Computed values

breakdown of Al(CH3)2Cl2 already adsorbed on Al/Ni-terminated NiAl(110) into Al(CH3)Cl2* and CH3* / RPBE//rev-vdW-DF2 (remark: an earlier saddle may be higher; only an estimate, as no saddle converged) / E_TS − E_IS, with the adsorbed reactant as initial state 0.86 eV